Computed values

tetragonal FrMoO3F (space group P4bm); r²SCAN+rVV10; cell volume per atom 17 Å^3/atom
tetragonal Li4SeO5 (space group I4/m); r2SCAN; cell volume per atom 8 Å^3/atom